When the band of the C-O stretch of CO bonded to Mo (the higher in wavenumber of 2 such; one mode per cell) at the reacting site after the step Mo(CO)6 → Mo(CO)5* + CO on (0001) face of beta-Si3N4 carrying 6.0 NH2 sites and 6.0 NH sites per nm² (1.5 nm² cell) is calculated with GGA-PBEsol (remark: the product may have lower forms), the mean length of the bonds involved in the stretch is 1.160 Å.
We ran r2SCAN meta-GGA on an O atom (bonded to 2 In and 1 Zn; 3.27 Å from the defect) at an O vacancy holding two H (charge 0; as two H on metals; the missing O was bonded to 1 In, 1 Ga and 1 Zn; nearest metals Ga at 2.2 Å, Zn at 2.2 Å, In at 2.3 Å, Zn at 3.3 Å and Zn at 3.5 Å) in amorphous InGaZnO_x (In/Ga/Zn molar ratio 1/3/6) (remark: not checked against measurements; a learned potential made the glass; with the core hole its sign may differ) and found that its initial-state O 1s core-level shift (CLS) from the mean O binding energy in the defect-free film is -0.50 eV and its O 1s binding energy shift in the initial-state approximation, relative to the same atom without the defect is -0.06 eV.
We ran B3LYP-D4/C-PCM on transition state 2 of the aqueous-phase Si(OH)3-GeH3 + HF reaction (Si–Ge scission, cluster model of SiGe) (3 further explicit waters, etchant at 1 mol/L, associative path; at this point: Si-Ge breaks) and found that its interatomic distance r(Si-Ge) for the bond to the departing group is 3.176 Å and its abs(ν_imag) is 73 cm^-1.
We ran DFT-LDA on polar orthorhombic (Pca21) HfO2 with Y on 6.25% of the cation sites, Si on 3.12% of the cation sites and compensating vacancies on 1.56% of the O sites (stress-free, one quasi-random Hf29Y2SiO63 cell) (remark: not checked against measurements) and found that its a-axis lattice constant is 5.185 Å, its unit-cell parameter b is 4.993 Å and its c lattice parameter is 5.021 Å.
We ran B2GP-PLYP-D3(BJ)//ωB97X-D3(BJ) on electron-attachment-induced dissociation of gaseous OsF into F⁻ and a neutral osmium atom (remark: not checked against measurements; includes a large, rough spin-orbit shift) and found that its thermochemical threshold Eth(0 K) is 0.97 eV.
When interstitial F in amorphous InGaZnO4 of low density (5.24 g/cm³) (mean over 3 sites with 2 Zn around the defect's anion, Fermi level at the conduction band minimum, against ½F2) is calculated with HSE06 hybrid DFT (remark: a learned potential made the glass; not checked against measurements), the energy of formation for charge state -1 is -3.46 eV.
We ran r2SCAN with semicore states on an In atom (bonded to 6 O at 2.15 to 2.30 Å) in amorphous InGaZnO_x (In/Ga/Zn molar ratio 3/1/2) (defect-free, quenched sample 3) (remark: such values missed their lab check, which had only other elements; a learned potential made the glass) and found that its ¹¹⁵In quadrupole coupling C_Q (eQV_zz/h) is 163 MHz.
We ran r2SCAN+rVV10 on MoOCl4 adsorbed on a full inhibitor layer of butanal (bound by butanal → C4H7O* + ½ H2; 5.9 per nm²), less one molecule per cell, on bare Mo(110) (1.54 nm² cell) (remark: not checked against measurements; it binds more strongly between the inhibitors; the adsorbed precursor is ionized, so this holds only at about one per cell) and found that its adsorption energy of the intact molecule, negative when bound is -1.94 eV.